[ωB97M-V//ωB97X-D3(BJ)] gas-phase dissociation 1,3,5-C6H3F3⁻ → C6H2F3 (SMILES Fc1[c]c(F)cc(F)c1) + H⁻, parent molecule: 1,3,5-trifluorobenzene (remark: not checked against measurements; the ion is at best metastable): dissociation energy D_0 = 3.76 eV